Simulation summary

N on O's site in amorphous InGaZnO4 (cooled at 3 K/ps), at an O site originally bonded to Ga at 1.85 Å, Zn at 2.03 Å, Zn at 2.07 Å, Zn at 2.09 Å
functional: HSE06 hybrid DFT
remark: a learned potential made the glass; not checked against measurements, and a related check on crystals missed; a single hole may be bound too weakly; one site in one model; includes a lasting rearrangement of the glass
(0/+) defect level below the bottom of the conduction band: 0.63 eV
(-/0) defect level below the bottom of the conduction band: 1.08 eV
(0/+) defect level above the top of the valence band: 2.02 eV
(-/0) defect level above the top of the valence band: 1.57 eV

interstitial O in amorphous In-Ga-Zn oxide (In:Ga:Zn = 2:1:2), at a site where it rests at charge 0 as a peroxide ion, with O bonded to Zn at 2.10 Å, In at 2.20 Å, In at 2.21 Å, and O bonded to In at 2.28 Å, In at 2.41 Å, In at 2.51 Å
functional: DD-PBE0
remark: a learned potential made the glass; not checked against measurements, and a related check on crystals missed; one site in one model
(2-/0) defect level below the bottom of the conduction band: 1.25 eV
(2-/0) defect level above the top of the valence band: 1.99 eV

germanium–nitrogen-vacancy complex, with germanium on the boron sublattice, in a free-standing hexagonal BN monolayer
functional: HSE06 hybrid DFT
remark: the conduction band edge is a weakly bound state; such values missed their lab check
(+/2+) defect level below the bottom of the conduction band: 6.77 eV
(0/+) defect level below the bottom of the conduction band: 4.86 eV
(-/0) defect level below the bottom of the conduction band: 0.83 eV

N on O's site in amorphous In-Zn oxide (In:Zn = 2:1), at an O site originally bonded to Zn at 1.87 Å, In at 2.04 Å, Zn at 2.05 Å
functional: HSE06 hybrid DFT
remark: a learned potential made the glass; not checked against measurements, and a related check on crystals missed; a single hole may be bound too weakly; one site in one model
(0/+) defect level below the bottom of the conduction band: 0.26 eV
(-/0) defect level below the bottom of the conduction band: 0.07 eV
(0/+) defect level above the top of the valence band: 1.58 eV
(-/0) defect level above the top of the valence band: 1.76 eV

interstitial O2 in a-Ga2O3, next to a void, where at charge 0 it settles as molecular O2 in the triplet state, both O atoms lacking bonds to metal cations
functional: HSE06 hybrid DFT
remark: a learned potential made the glass; not checked against measurements, and a related check on crystals missed; one site in one model
(2-/0) defect level below the bottom of the conduction band: 0.91 eV
(-/0) defect level below the bottom of the conduction band: 1.08 eV
(2-/-) defect level below the bottom of the conduction band: 0.75 eV

interstitial H in amorphous In-Zn oxide (In:Zn = 5:1), 174-atom sample no. 2
functional: HSE06 hybrid DFT
remark: a learned potential made the glass; not checked against measurements; the RPA puts such levels lower in energy
level depth E_C − ε(+1/-1) with each charge at its own most stable site (charge -1 limited to the hydride form): -1.41 eV
depth of the thermodynamic transition level ε(+1/-1) below the CBM, using the most stable site for each charge: -1.05 eV

one F atom replacing one O atom in amorphous In-Ga-Zn oxide (In:Ga:Zn atomic ratio 1:1:2), site-averaged
functional: HISS
remark: a learned potential made the glass; not checked against measurements; some of its traps are shallow in r2SCAN, and may ionise in a larger cell
(-/+) defect level below the bottom of the conduction band: -0.31 eV

oxygen vacancy in 10:1:1 amorphous In-Ga-Zn oxide (In:Ga:Zn cation ratio), sample #5, 177 atoms
functional: HSE06 hybrid DFT
remark: a learned potential made the glass; not checked against measurements; the RPA puts such levels lower in energy
depth of the thermodynamic transition level ε(+2/0) below the CBM, using the most stable site for each charge: -0.41 eV